Computed values

## AgCuAl (Imm2), (010) surface, 6.3 Å film
r²SCAN results
work function Φ: 4.15 eV

## Nb2Mo3 (C2/m), (100) surface, 6.5 Å film
rev-vdW-DF2 results
work function Φ: 3.81 eV

## B1 zirconium(III) nitride, (110) surface, 4.8 Å film
GGA-PBEsol results
work function Φ: 3.19 eV
expt.: ZrN (Fm-3m): work function 3.9 eV

## half-Heusler TiNiSi, (110) surface, 5.9 Å film
GGA-PBEsol results
work function Φ: 4.26 eV

## Ti3MoN2 (Imm2), (010) surface, 6.2 Å film
GGA-PBEsol results
work function Φ: 3.59 eV

## MnRh, (110) film, about 8 Å thick, with Fe for the outermost Mn
GGA-PBEsol results
work function Φ: 4.91 eV

## O1-cobalt(IV) oxide (P-3m1), sheet, 3 layers
rev-vdW-DF2 results
work function Φ: 7.93 eV

## GeBiSbSe4, sheet
GGA-PBEsol results
remark: doubtful
work function Φ: 4.92 eV

## ScTaPt2 (Amm2), (010) surface, 8.7 Å film
GGA-PBE results
work function Φ: 3.88 eV

## Ru2PtNi (Pmmm), (110) surface, 6.5 Å film
r²SCAN results
work function Φ: 5.15 eV

## Zr3CN2 (P-3m1), (10-10) surface, 11.3 Å film
DFT-LDA results
work function Φ: 3.88 eV

## YAuSn, (10-10) film, about 8 Å thick, with Ge for the outermost Sn
GGA-PBE results
work function Φ: 4.40 eV

## Ru3Pt (Imm2), (100) surface, 4.1 Å film
GGA-PBEsol results
work function Φ: 4.72 eV

## NiAg, (110) film, about 8 Å thick
GGA-PBEsol results
work function Φ: 4.79 eV

## titanium monosilicide (TiSi) (Cmmm), (010) surface, 6.3 Å film
DFT-LDA results
work function Φ: 3.83 eV

## VTiCN (R3m), (11-20) surface, 5.8 Å film
vdW-DF2 results
work function Φ: 3.88 eV

## SnCuO2 (P4mm), sheet, 2 layers
DFT-LDA results
remark: doubtful
work function Φ: 5.56 eV

## CoAl5, (001) film, about 13 Å thick ({111} on the underlying cubic axes)
r²SCAN results
work function Φ: 4.13 eV

## delta′-NbN (P63/mmc), (11-20) surface, 5.9 Å film
GGA-PBEsol results
work function Φ: 3.93 eV
expt.: NbN (phase not stated): work function 3.92 eV

## Au2CdHfSn2 (R3m), (11-20) surface, 4.6 Å film
GGA-PBE results
work function Φ: 4.24 eV

## Ti2BC (P21/m), (010) surface, 9.1 Å film
GGA-PBEsol results
work function Φ: 3.90 eV

## VNi2, (001) film, about 8 Å thick, with Pt for the outermost Ni
GGA-PBEsol results
work function Φ: 5.24 eV

## elemental tin (Sn), (100) film, about 12 Å thick
GGA-PBEsol results
work function Φ: 4.04 eV

## SbScSe2Te (R3m), sheet, 3 layers
PBE+D3(BJ) results
remark: doubtful
work function Φ: 3.76 eV

## TiMoSi2 (P21/m), (110) surface, 9.2 Å film
GGA-PBEsol results
work function Φ: 3.77 eV

## Ru2GeSi (P21), (001) surface, 14.5 Å film
GGA-PBE results
work function Φ: 4.53 eV

## HfTi2N3 (I4/mmm), (110) surface, 6.5 Å film
WC results
work function Φ: 2.49 eV

## rock-salt NbC (Fm-3m), (001) surface, 9.0 Å film
GGA-PBEsol results
work function Φ: 3.72 eV
expt.: NbC (Fm-3m): work function 4.02 eV (298 K)

## yttrium monotelluride (YTe) (P63/mmc), (11-20) surface, 8.5 Å film
GGA-PBE results
work function Φ: 3.15 eV

## WGeSi (Cmcm), (010) surface, 8.1 Å film
PW91 results
work function Φ: 4.33 eV

## titanium (Ti), (0001) film, about 14 Å thick, with Nb for the outermost Ti
GGA-PBE results
work function Φ: 4.75 eV

## dichromium carbide (Cr2C) (P-3m1), (10-10) surface, 9.7 Å film
GGA-PBE results
remark: doubtful
work function Φ: 3.30 eV